Computed values

| compound | space group | system | functional | result |
|---|---|---|---|---|
| Ta3TiSi8 | C222 | +2.4% uniaxial strain along [010], other dimensions held | LAK | density of states within about 0.4 eV of the Fermi level 0.282 states/eV per atom; energy relative to the unstrained cell 9.521 meV/atom; uniaxial stress, positive in tension 8.521 GPa |
| Ge2As2Te5 | P-3m1 | P-3m1 order with 0% unlike pairs | DFT (LDA) | density of states within about 0.4 eV of the Fermi level 0.415 states/eV per atom |
| ordered Hf0.5Zr0.5N | Fdd2 | - | DFT-r2SCAN | density of states within about 0.4 eV of the Fermi level 0.238 states/eV per atom |
| La2Ag3Pd3Al4 | Amm2 | -0.8% biaxial strain in the (100) plane | DFT-PBE | density of states within about 0.4 eV of the Fermi level 0.527 states/eV per atom; energy relative to the unstrained cell 1.160 meV/atom; mean in-plane stress, positive in tension -1.215 GPa |